Calculated properties

[r2SCAN+D4] RbGaSbH in P3m1, (11-20)-oriented surface, film thickness 4.4 Å: computed smallest valence-to-conduction band gap at the same k-point = 1.575 eV
[r²SCAN] Sr3AlO4F in I4/mcm, germanium on the aluminum site, on 1 of 4 sublattice sites: computed width of the largest electronic gap close to E_F = 3.551 eV, computed energy of the lowest unoccupied state relative to the highest occupied state = 0.379 eV
[r2SCAN+rVV10] WMoS3Se in C2/m (remark: doubtful): electron effective mass = 0.57 m_e
[r²SCAN] KRuTeO6 in P312 (remark: not the ground state): maximum site-projected spin moment = 1.740 μB
[GGA-PBEsol] La2Rh4GaSn3 in C222, lead on the tin site (4-fold site), on 1 of 9 sublattice sites: D(E) averaged from about 0.4 eV below to about 0.4 eV above E_F = 0.687 states/eV per atom
[r2SCAN+D3(BJ)] Nb2O2F3 in C2/c, N substituting for O, 1 in 8 (remark: doubtful: it includes the strain energy of another functional's geometry): substitutional energy = 2.49 eV
[GGA-PBEsol] MgNi2H3 in Cmce, (110)-oriented surface, film thickness 9.9 Å: work function Φ = 4.10 eV
[GGA-PBEsol] TiMn2S6, neutral sulfur vacancy (next to 3 Mn) in a sheet, 27-atom cell, chemical potentials of the pure elements: ΔE_f = 1.53 eV
[GGA-PBEsol] CoNi3GeSi3 in R3, tin on the germanium site, on 1 of 4 sublattice sites: substitutional energy = 1.01 eV
[r²SCAN] FeZn2 in I41/amd, (001) surface, 5.4 Å film: maximum site-projected spin moment = 2.929 μB
[PET-OMat-S (machine-learned potential)] InGa6N4Sb3 in Cm: volume = 19.0 Å3/atom
[MACE-MPA-0 (machine-learned potential)] V2Ti2O7 in P-1: isotropic shear modulus μ (Hill approximation) = 43.03 GPa, VRH Young's modulus = 114.6 GPa, VRH Poisson's ratio = 0.331, isotropic aggregate V_P = 6.788 km/s, polycrystalline shear wave velocity = 3.409 km/s, Debye temperature derived from elastic moduli = 488.9 K
[HSE] Ba2MgGa4Al3 in C222, In substituting for Ga (site 3 of 3), 1 in 12: substitutional energy = 0.18 eV
[vdW-DF-cx] SrBiNO5 in P1, antimony on the bismuth site, on 1 of 4 sublattice sites (remark: doubtful: it includes the strain energy of another functional's geometry): substitutional energy = -0.42 eV
[r²SCAN] Ba2MgBi2 in Cmc21, arsenic on the bismuth site (8-fold site), on 1 of 12 sublattice sites: lattice parameter along the a axis = 4.987 Å, b = 18.73 Å, length of lattice vector c = 8.544 Å, average nearest-neighbor distance at the 8-coordinate dopant site = 3.368 Å, change in cell volume per atom = -1.759 %
[HSE] CdHg7S4Se4 in Pm: computed width of the largest electronic gap close to E_F = 0.233 eV, computed energy of the lowest unoccupied state relative to the highest occupied state = 0.233 eV
[PET-OMat-S (machine-learned potential)] Ti2TaRu3 in Cmmm (remark: without LO-TO splitting): highest phonon wavenumber at q = 0 (without LO–TO splitting) = 263 cm⁻¹
[r²SCAN] Ga2Al2P3As in P3m1, (11-20) surface, 5.8 Å film: surface energy σ = 0.88 J/m²
[r²SCAN] Mg5Cd3S8 in P-4, copper on the cadmium site (site 1 of 2), on 1 of 6 sublattice sites: substitutional energy = 1.94 eV
[r2SCAN+D3(BJ)] LiScAs2O7 in C2, neutral O vacancy (site 2 of 4), 33-atom cell, from the pure elements (remark: doubtful: it includes the strain energy of another functional's geometry): ΔE_f = 2.50 eV
[HSE] Na2AcBiSe4 in P2/m, hafnium on the actinium site, on 1 of 4 sublattice sites: computed width of the largest electronic gap close to E_F = 1.966 eV, computed energy of the lowest unoccupied state relative to the highest occupied state = 0.000 eV
[BEEF-vdW] Ru2Cu7Al3 in P3m1: D(E) averaged from about 0.4 eV below to about 0.4 eV above E_F = 0.518 states/eV per atom, isotropic shear modulus μ (Hill approximation) = 38.14 GPa, VRH Young's modulus = 104.9 GPa, elastic stiffness coefficient c11 = 246.2 GPa, elastic stiffness coefficient c12 = 97.91 GPa, elastic stiffness coefficient c13 = 77.58 GPa
[GGA-PBEsol] FePdAl2 in P4/mmm, (110) surface, 4.1 Å film: D(E) averaged from about 0.2 eV below to about 0.2 eV above E_F = 0.606 states/eV per atom, spin polarization ratio near the Fermi energy = 1.73 %, maximum site-projected spin moment = 2.295 μB
[r²SCAN] Pd5Au2Te in C2/m: lattice parameter along the a axis = 5.854 Å, b = 5.855 Å, length of lattice vector c = 8.180 Å